Calculated properties

With r2SCAN meta-GGA, we obtain for Co7Al3 in C2/m (remark: 81% if the elements aren't told apart) a proportion of the equilibrium particle surface occupied by the dominant facet type of 30 %.
Calculations on Fe3Co4Ge in P4/mmm with r2SCAN meta-GGA (remark: 61% if the elements aren't told apart) yield a proportion of the equilibrium particle surface occupied by the dominant facet type of 35 %.
With r2SCAN meta-GGA, we obtain for CoNi in R-3m (remark: 57% if the elements aren't told apart) a proportion of the equilibrium particle surface occupied by the dominant facet type of 41 %.
Calculations on BiSc3Te2 in Immm with r²SCAN+rVV10 (remark: 100% if the elements aren't told apart) yield a proportion of the equilibrium particle surface occupied by the dominant facet type of 67 %.
With r²SCAN+rVV10, we obtain for Mg2Cu3Zn in R-3m (remark: 63% if the elements aren't told apart) a proportion of the equilibrium particle surface occupied by the dominant facet type of 32 %.
With r2SCAN meta-GGA, we obtain for ZrMnNi in Amm2 (remark: 34% if the elements aren't told apart) a proportion of the equilibrium particle surface occupied by the dominant facet type of 21 %.
With r2SCAN meta-GGA, we obtain for VFe14Al in Cmmm (remark: 43% if the elements aren't told apart) a proportion of the equilibrium particle surface occupied by the dominant facet type of 29 %.
With r2SCAN meta-GGA, we obtain for Zr2V2FeCo in Amm2 (remark: 36% if the elements aren't told apart) a proportion of the equilibrium particle surface occupied by the dominant facet type of 26 %.
Calculations on Ca2Zn5Ge3 in Ibam with r²SCAN+rVV10 (remark: 32% if the elements aren't told apart) yield a proportion of the equilibrium particle surface occupied by the dominant facet type of 19 %.
With r2SCAN meta-GGA, we obtain for Co5Ir2 in C2/m (remark: 57% if the elements aren't told apart) a proportion of the equilibrium particle surface occupied by the dominant facet type of 30 %.
Calculations on Fe4Co5 in I4/mmm with r²SCAN+rVV10 (remark: 61% if the elements aren't told apart) yield a proportion of the equilibrium particle surface occupied by the dominant facet type of 38 %.
Calculations on Li9AgCd2 in P-3m1 with r²SCAN+rVV10 (remark: 34% if the elements aren't told apart) yield a proportion of the equilibrium particle surface occupied by the dominant facet type of 26 %.
Calculations on HgCd2S3 in Cc with r²SCAN+rVV10 yield a proportion of the equilibrium particle surface occupied by the dominant facet type of 32 % and a sphericity of the Wulff shape of 0.904.
Calculations on Cu3AsSe4 in I-42m with r²SCAN+rVV10 (remark: 73% if the elements aren't told apart) yield a proportion of the equilibrium particle surface occupied by the dominant facet type of 58 %.
With r2SCAN meta-GGA, we obtain for La8InBi5 in I-4 (remark: 29% if the elements aren't told apart) a proportion of the equilibrium particle surface occupied by the dominant facet type of 15 %.
Calculations on ScFeAl in Cmcm with r2SCAN meta-GGA (remark: 35% if the elements aren't told apart) yield a proportion of the equilibrium particle surface occupied by the dominant facet type of 22 %.